Computed values

the Σ17 (223)[1-10] symmetric tilt grain boundary in rock-salt HfN
functional: PBEsol + Landauer transport
remark: the same calculation in r2SCAN missed its lab check on pure metals' clean boundaries; a lower structure may exist
specific resistance: 2.87 fΩ m²
mean electron reflection probability: 77.3 %
Landauer conductance per area: 0.2691 ×10¹⁵ S/m²

InCl2⁺ + OH + 2e⁻ channel in electron ionization of gas-phase InCl2(OH)
functional: CCSD(T)//ωB97X-D3(BJ)
remark: not checked against measurements
thermochemical threshold energy at 0 K: 11.68 eV

gaseous GaH(NH2)2, name: diamidohydridogallium
functional: ωB97M-V without VV10//ωB97X-D3(BJ)
dipole moment: 0.61 D

gas-phase fragmentation of VCl3(NCO)⁺ to Cl⁺ and neutral VCl2(NCO)
functional: ωB97M-V//ωB97X-D3(BJ)
remark: not checked against measurements
dissociation energy at 0 K: 6.62 eV

initially bare NiAl(110), after adsorbing 1.1 Cl per nm², reaction 1/2 Cl2(g) → Cl(surface), 0.92 nm² cell
functional: r²SCAN+rVV10
remark: this method missed its lab check
mean reaction energy (from zero up to this coverage): -2.10 eV

dissociative electron attachment to gas-phase PS2 yielding S⁻ and PS
functional: CCSD(T)//ωB97X-D3(BJ)
remark: not checked against measurements
thermochemical threshold energy at 0 K: 1.05 eV

fluorite-type CoSi2 (Fm-3m), Al migration by the vacancy mechanism, path: the lowest for long-range travel, on Co's site, paired with a vacancy of Co
functional: RPBE
remark: a rival form or path lies close; not checked against measurements
lowest principal value of the saddle's elastic dipole less the ground state's orientation average (positive if it expands the crystal): 1.9 eV
middle principal value of the saddle's elastic dipole less the ground state's orientation average (positive if it expands the crystal): 5.7 eV
highest principal value of the saddle's elastic dipole less the ground state's orientation average (positive if it expands the crystal): 8.6 eV

gas-phase dissociative ionization e⁻ + Rh(hfac)(C2H4)2 → Rh(hfac)(C2H4)⁺ + C2H4 + 2 e⁻, hfac: hexafluoroacetylacetonato
functional: B2GP-PLYP-D3(BJ)//ωB97X-D3(BJ)
remark: not checked against measurements
thermochemical threshold energy at 0 K: 10.08 eV

SiO2 on Si(001), Si dangling bond (backed by three Si, a model of the Pb1 centre) near the interface, 0.6 Å into the Si from interface 2, total charge 0, reaction: Si-H + HF → Si-F + H2
functional: HISS
remark: one path at one site in one model; the products have a lower arrangement; not checked against measurements
energy of the final state relative to the neutral passivated site alone and HF in the gas: -0.39 eV

homonuclear pair of neutral potassium atoms in isolation, energies in the center-of-mass system, collision at zero impact parameter, lowest state found
functional: scalar-relativistic PBE0
remark: not checked against measurements
distance of closest approach (at 1000 eV): 0.4686 Å
distance of closest approach (at 3000 eV): 0.3036 Å

ordered Hf0.5Zr0.5O2 (Pc), W(Hf), ordered alloy, lowest-energy configuration for each charge state
functional: HSE06 hybrid DFT
remark: the supercell may bias an open shell's anisotropy; not checked against measurements
transition level above the valence band top at a hydrostatic volume change of -1.5% (+2/+1): 3.055 eV
transition level above the valence band top at a hydrostatic volume change of +1.5% (+2/+1): 3.093 eV
transition level above the valence band top at -2% biaxial strain in the (001) plane (+2/+1): 3.021 eV
transition level above the valence band top at -1% strain under uniaxial stress along [100] (+2/+1): 3.019 eV
transition level above the valence band top at +1% strain under uniaxial stress along [100] (+2/+1): 3.119 eV

Os2Hf Laves phase, at the r2SCAN equilibrium geometry
functional: HSE06 + Boltzmann transport with a constant mean free path
remark: not checked against measurements
transverse orbital magnetoresistance Δρ/ρ (averaged over three axes, with field times mean free path at 100 T nm): 2.5 %
transverse orbital magnetoresistance Δρ/ρ (averaged over three axes, with field times mean free path at 1000 T nm): 68 %
longitudinal orbital magnetoresistance Δρ/ρ (averaged over three axes, with field times mean free path at 100 T nm): 1.2 %
longitudinal orbital magnetoresistance Δρ/ρ (averaged over three axes, with field times mean free path at 1000 T nm): 24 %

pristine rhodium (111) substrate, Si atom (in SiH; bonded to H, and to 3 Rh of the surface) of reacted SiH2I2 (split into SiH (on Rh), H (on Rh) and 2 × I (on Rh)), θ = 1.01 nm⁻²
functional: r²SCAN ΔSCF on r²SCAN+rVV10 geometries
remark: not checked against measurements; other products may be lower
core-level Si 2p3/2 binding-energy shift (relative to Si bonded to 2 H and 2 I in gaseous SiH2I2, after adding the adsorbate-free surface's work function): -3.85 eV
initial-state part of the Si 2p3/2 shift (relative to Si bonded to 2 H and 2 I in gaseous SiH2I2, after adding the adsorbate-free surface's work function): -0.79 eV
final-state (screening) part of the Si 2p3/2 shift (relative to Si bonded to 2 H and 2 I in gaseous SiH2I2, after adding the adsorbate-free surface's work function): -3.06 eV

SF4 adsorbed on α-quartz SiO2(0001) with 9.7 geminal silanols per nm², coverage 0.70 per nm², intact
functional: HSE06-D3//r²SCAN+rVV10
remark: the same calculation in r2SCAN+rVV10 missed its lab check
adsorption energy (negative if bound): -0.28 eV

ZrCp(NMe2)3 adsorbed on β-Si3N4(0001) with 6.0 NH2 and 6.0 NH per nm², not dissociated, surface concentration 0.67E14 cm-2
functional: r²SCAN+rVV10
remark: not checked against measurements
adsorption energy (negative if bound): -0.93 eV

monoclinic (P21/c) HfO2 with In on 18.8% of the cation sites and compensating vacancies on 4.69% of the O sites, stress-free, one quasi-random Hf26In6O61 cell
functional: HSE06 on r²SCAN+rVV10 geometries
remark: not checked against measurements
highest filled level relative to the polar Pca21 phase's (aligned at the anions): -0.11 eV
lowest empty level relative to the polar Pca21 phase's (aligned at the anions): 0.46 eV

adsorbate-free Ru(0001) against non-crystalline Si3N4 with 4.3 NH2 and 4.3 NH per square nanometre, initial uptake of bis(2,4-dimethylpentadienyl)ruthenium after the inhibitor (dimethylamino)trimethylsilane (100 Pa; a full layer wherever it stays), precursor pressure of 10 Pa
functional: transition-state theory on optB88-vdW//r²SCAN+rVV10 (no better than guessing on published processes)
remark: r2SCAN+rVV10 missed its lab check on sticking probabilities; first steps on ideal surfaces, not a film's selectivity; one patch of a glass that a learned potential made; the slab has a lower form; this approach missed its lab check on selectivity; uptake on Ru(0001) may be too high
log10 of the uptake rate on Ru(0001) over that on Si3N4 (150 °C): -2.8
log10 of the uptake rate on Ru(0001) over that on Si3N4 (250 °C): -4.0
log10 of the uptake rate on Ru(0001) over that on Si3N4 (350 °C): -4.3

pristine NiSi(010) in the Pnma setting, where b is the smallest lattice parameter, reaction HfCl4 → HfCl3* + Cl* at a full inhibitor layer of butanethiol (bound by BuSH → C4H9S* + H*; 4.4 per nm²), less one molecule per cell,, A = 1.13 nm², P = 10 Pa
functional: transition-state theory on r²SCAN+rVV10
remark: not checked against measurements; a higher saddle may lie on the way; other bonds change too; the product can fall back, so it assumes a further step that takes 1 s; the reference layer relaxed to a lower form; the slab has a lower form; with estimated vibrations
log10 of the net rate per site in s⁻¹, ignoring competing reactions (150 °C): -6.2
log10 of the net rate per site in s⁻¹, ignoring competing reactions (250 °C): -5.9
log10 of the net rate per site in s⁻¹, ignoring competing reactions (350 °C): -7.0

amorphous mixed oxide of indium, gallium and zinc in the atomic proportions 2:1:3, Zn atom (neighbours O at 1.90, 2.01, 2.01 and 2.07 Å; nearest metal Zn at 2.96 Å; 4.96 Å from the defect) at an O vacancy (charge +1; the missing O was bonded to 2 In and 2 Zn; nearest metals Zn at 2.0 Å, In at 2.1 Å, In at 2.4 Å, Zn at 2.8 Å and In at 3.4 Å)
functional: HSE06 on r²SCAN geometries
remark: not checked against measurements; a learned potential made the glass; it may ionize in a larger cell; the isotropic part lacks core polarization; this form is never the stable one in HSE06
isotropic ⁶⁷Zn hyperfine coupling: 23.0 MHz
principal ⁶⁷Zn hyperfine value (smallest in size): 22.3 MHz
principal ⁶⁷Zn hyperfine value (middle in size): 22.4 MHz
principal ⁶⁷Zn hyperfine value (largest in size): 24.3 MHz

amorphous Ga-Zn-O with Ga:Zn = 5:1, O atom (bonded to 3 Ga at 1.87 to 1.97 Å), pristine, quenched model 2
functional: r2SCAN meta-GGA
remark: such values missed their lab check; a learned potential made the glass
quadrupole coupling C_Q of ¹⁷O: 6.31 MHz
field-gradient asymmetry η: 0.34

Zr(NEtMe)4 adsorbed on Si(100)-(2×1), with one OH and one H on each dimer, and every OH on the same side of the row, coverage 0.42 per nm², intact
functional: r²SCAN+rVV10
remark: at best metastable, as a reacted form is lower in r2SCAN+rVV10
deformation energy of the surface: 0.34 eV
deformation energy of the adsorbate: 0.43 eV
interaction energy of the deformed adsorbate and surface: -1.87 eV
nonlocal dispersion term of the adsorption energy: -0.68 eV

polar Pca2₁ phase of ZrO2 with 6.25 cat.% Fe and compensating vacancies on 1.56% of O sites, 0 GPa, one Zr30Fe2O63 quasirandom supercell, lowest of the unconstrained ferroelectric switching paths found, 32 formula units
functional: DFT-LDA
remark: not checked against measurements
switching barrier: 29.1 meV per formula unit

interstitial H near the interface of amorphous HfO2 on monolayer MoS2, 4.3 Å into the amorphous HfO2 from interface 1, bonded to 1 Hf + 1 O at charge +1, bonded to 2 Hf at charge -1
functional: HSE06+D3(BJ)
remark: one site in one model; this method missed its lab check
isotropic H-1 hyperfine coupling of the atom with the most spin (charge state 0): 1004.9 MHz

TiN(111) with a full monolayer of O at the next-layer N lattice sites and 1/3 ML H bonded to O, reaction O-H* + Ru(EtCp)2 → O-Ru(EtCp)* + EtCpH (Ru(EtCp)2 = bis(ethylcyclopentadienyl)ruthenium), A = 0.93 nm², P = 10 Pa
functional: transition-state theory on r²SCAN+rVV10
remark: this method missed its lab check on sticking probabilities; a higher saddle may lie on the way; crowded by its periodic images; the path was followed in a higher electronic state; the saddle covers only part of the step
log10 of the net rate per site in s⁻¹, ignoring competing reactions (150 °C): -13.2
log10 of the net rate per site in s⁻¹, ignoring competing reactions (250 °C): -10.2
log10 of the net rate per site in s⁻¹, ignoring competing reactions (350 °C): -8.7
log10 of the net rate per site in s⁻¹, ignoring competing reactions (450 °C): -7.6

α-AlF3 (R-3c), interstitial O
functional: DD-RSH-CAM
remark: a lower state may be missing; the host's gap may be too wide; this method missed its lab check
transition level above valence band (+1/0): 5.25 eV
transition level below conduction band (+1/0): 10.26 eV
transition level above valence band (0/-1): 9.53 eV
transition level below conduction band (0/-1): 5.99 eV

second intermediate in the aqueous cleavage of the Si-Si bond of SiH2(SiH3)-SiH3 (a cluster model of silicon) by HF2⁻, 3 further explicit waters, etchant at 1 mol/L, associative path; at this point: with the bond broken and a new group on the center
functional: ωB97M-V/SMD//B3LYP-D4
intrinsic atomic orbital charge on the central Si: 0.89 e
intrinsic atomic orbital charge on the leaving Si: -0.28 e
Si-F Wiberg bond order (new bond): 0.55

amorphous HfO2 with 6.7 OH per nm², reaction O-H* + MoOF4 → O-MoF4(OH)*, 1.19 nm² cell
functional: r²SCAN+rVV10
remark: this method missed its lab check on barriers; a higher saddle may lie on the way; one patch of a glass that a learned potential made; other bonds change too; the saddle may be that of another motion
transition-state energy (relative to the separated reactants): -0.99 eV

wurtzite Al0.75Sc0.25N with Ga on 16.7% of the cation sites, (0001) film at -2% biaxial strain, one quasi-random Al28Sc12Ga8N48 cell, single domain
functional: r²SCAN+rVV10
remark: not checked against measurements
piezoelectric constant e33: 1.46 C/m²
piezoelectric constant e31: -0.74 C/m²
piezoelectric constant e15: -0.43 C/m²
piezoelectric constant e31,f of a clamped film: -1.36 C/m²

gaseous TiCl2(OH)2⁺, doublet, cation of: dichlorodihydroxotitanium
functional: ωB97X-D3(BJ)
Ti-Cl distance (center to ligand): 2.274 Å
Ti-O distance (center to ligand): 1.713 Å
Cl-Ti-Cl angle: 71 degrees
Cl-Ti-O angle: 115 degrees
O-Ti-O angle: 117 degrees

hydroxylated α-Al2O3(0001) with a bridging OH density of 15.3 nm⁻², band of the bend of CH bonded to two C and Hf (the 5th highest in wavenumber of 8 such; 2 modes per cell) at the reacting site after the step O-H* + Hf(MeCp)2Me(OMe) → O-Hf(MeCp)2(OMe)* + CH4, in-plane cell area of 1.4 nm²
functional: r²SCAN+rVV10
remark: such values missed their lab check in r2SCAN+rVV10; the product may have lower forms
harmonic wavenumber (intensity-weighted mean): 950 cm-1
harmonic wavenumber with D in place of H: 765 cm-1

gallium nitride GaN, Cu(i), most stable geometry for each charge state
functional: r2SCAN meta-GGA
remark: not checked against measurements
lowest principal value of the elastic dipole (positive if it expands the crystal) (charge +1, Fermi level at the valence band top): 11.4 eV
middle principal value of the elastic dipole (positive if it expands the crystal) (charge +1, Fermi level at the valence band top): 15.1 eV
highest principal value of the elastic dipole (positive if it expands the crystal) (charge +1, Fermi level at the valence band top): 15.1 eV

nickel silicide Ni3Si (Pm-3m), C(i), lowest-energy site, C coordinated by 6 Ni, relative to C in diamond
functional: PBEsol on rescaled r²SCAN geometries
remark: not checked against measurements
solution energy (without zero-point energy): 1.38 eV